Simulation summary

Calculations on a substitutional Cr impurity at the Pt site (site 2 of 2) in HfSnPt$_{2}$Se$_{8}$ (P2/m) (1 of 4 replaced) with r²SCAN+rVV10 yield a unit-cell edge length a of 6.409 Å, a length of lattice vector b of 3.769 Å, a c lattice constant of 11.59 Å, a mean dopant-site bond length (CN = 6) of 2.564 Å and an atomic volume change ΔΩ/Ω$_{0}$ of -1.614 %.
With DFT-PBEsol, we obtain for Hf$_{4}$VN$_{4}$(100) surface (I4/m) (slab thickness = 6.9 Å) a work function φ of 2.63 eV.
With DFT-PBEsol, we obtain for Se substituting for I (site 4 of 5) in Cs2Hg3I8 (P1) (1 in 16) a calculated max. energy gap near E$_{F}$ of 1.186 eV and a calculated energy separation between the highest filled and lowest empty states of 0.174 eV.
Calculations on a freestanding sheet of Ge$_{2}$STe (Pmc2$_{1}$) (2-layer-thick film) with DFT (LDA) (remark: doubtful) yield an electron effective mass m* of 0.18 m₀.
Calculations on Mg$_{2}$Zr$_{2}$Ti (I4/mmm) with DFT-HSE06 (remark: doubtful: it includes the strain energy of another functional's geometry) yield an E$_{form}$ of -0.01 eV/atom.
Calculations on FeCu$_{8}$(100) surface (I4/mmm) (slab thickness = 7.6 Å) with EAM (force field) (remark: not the ground state) yield an E$_{surf}$ of 1.69 J/m².
Calculations on neutral H in an interstitial position in SnSi$_{11}$ (P31m) (Si-rich limit, 36-atom supercell) with DFT-PBEsol (remark: doubtful) yield an energy of formation of 1.16 eV.
With DFT-PBEsol, we obtain for Nb$_{2}$V$_{3}$Mo$_{2}$(0001) surface (R-3m) (slab thickness = 6.2 Å) an E$_{surf}$ of 3.15 J/m².
Calculations on a neutral Cs vacancy defect in Cs$_{2}$KRhCl$_{6}$ (Fm-3m) (40 atoms per supercell) with DD-RSH-CAM yield a total spin moment per cell of 1 μ_B.
Calculations on CaGe$_{2}$O$_{5}$ (P-1) with RS-DDH yield a calculated max. energy gap near E$_{F}$ of 5.668 eV and a calculated energy separation between the highest filled and lowest empty states of 5.668 eV.
Calculations on a substitutional As impurity at the N site in Zr$_{6}$N (C2/m) (1 of 4 replaced) with DFT-PBEsol yield an energy of substitution of 3.52 eV.
With DFT-r2SCAN, we obtain for a substitutional Ge impurity at the P site (next to 2 Al, 1 Ga and 1 P) in GaAlP$_{2}$ (C2/m) (1 of 16 replaced) an energy of substitution of 1.71 eV.
Calculations on Ga$_{2}$AsSb(100) surface (Pmn2$_{1}$) (slab thickness = 10.4 Å) with DFT-HSE06 yield an electron affinity of 3.88 eV.
With DFT-r2SCAN, we obtain for CaPt$_{2}$Ga$_{2}$(100) surface (I4/mmm) (slab thickness = 8.2 Å) an E$_{surf}$ of 1.10 J/m².
With DFT-PBEsol, we obtain for neutral Ga on the Al site in Ga$_{2}$Al (P4/mmm) (Ga-rich limit, 54-atom supercell) an energy of formation of 0.19 eV.
Calculations on NpCl$_{4}$ (I4$_{1}$/amd) with DFT-r2SCAN yield a highest spin moment of any atom of 2.939 μ_B.
With vdW-DF-C09, we obtain for a neutral Br vacancy defect (1-fold site) in NbOBr$_{3}$ (P-42$_{1}$m) (40 atoms per supercell) a total spin moment per cell of 1 μ_B and a highest spin moment of any atom of 0.405 μ_B.
With r²SCAN+SOC, we obtain for SrYAu$_{2}$Zn$_{2}$(11-20) surface (P-3m1) (slab thickness = 9.1 Å) a work function φ of 3.40 eV.
Calculations on YbVO$_{4}$(100) surface (I4$_{1}$/amd) (slab thickness = 7.0 Å) with DFT-PBEsol (remark: 4f levels left out; 4f moments left out) yield a highest spin moment of any atom of 0.000 μ_B.
With DFT-r2SCAN, we obtain for AgRhF$_{4}$ (C2/c) a unit-cell edge length a of 7.346 Å, a length of lattice vector b of 11.15 Å and a c lattice constant of 5.333 Å.
Calculations on Ba$_{2}$SeTe(11-20) surface (R-3m) (slab thickness = 4.8 Å) with DFT-r2SCAN yield an electron affinity of 1.57 eV.
Calculations on Ti$_{2}$Mo$_{5}$CrN$_{8}$ (P3m1) with revTPSS yield a DOS within ~0.4 eV of E$_{F}$ of 0.518 states/eV per atom, a spin polarization near the Fermi level of 7.05 % and a highest spin moment of any atom of 0.545 μ_B.
With SG4, we obtain for a substitutional Ti impurity at the Nb site (7-fold site) in Nb$_{3}$B$_{4}$ (C2/m) (1 of 15 replaced) (remark: doubtful: it includes the strain energy of another functional's geometry) an energy of substitution of -0.51 eV.
Calculations on SrCuCrAs$_{2}$(100) surface (I-4m2) (slab thickness = 6.0 Å) with DFT-PBEsol yield a DOS within ~0.2 eV of E$_{F}$ of 0.444 states/eV per atom, a spin polarization near the Fermi level of 37.93 % and a highest spin moment of any atom of 2.892 μ_B.